Relaxed structures from a DFT study of the gas-phase protolysis RuHF4 + H2 → RuH2F3 + HF

They can include metastable forms and fragments. Learned potentials proposed many of the starting structures.

The products' complex (4 F, 3 H and 1 Ru atoms, quartet), relaxed in ωB97X-D3(BJ):
8
pbc="F F F"
Ru -0.141 -0.43 0.279
F 0.63 1.077 -1.375
F -0.354 1.237 1.08
F -0.768 -1.387 1.684
F 0.181 -1.894 -0.77
H 1.488 -0.342 0.607
H 0.484 1.872 -0.894
H -1.52 -0.134 -0.612

The products' complex (4 F, 3 H and 1 Ru atoms, quartet), relaxed in ωB97X-V:
8
pbc="F F F"
Ru -0.116 -0.407 0.272
F 0.572 0.999 -1.341
F -0.442 1.264 1.026
F -0.72 -1.362 1.687
F 0.313 -1.878 -0.723
H 1.49 -0.215 0.63
H 0.387 1.818 -0.909
H -1.484 -0.22 -0.643
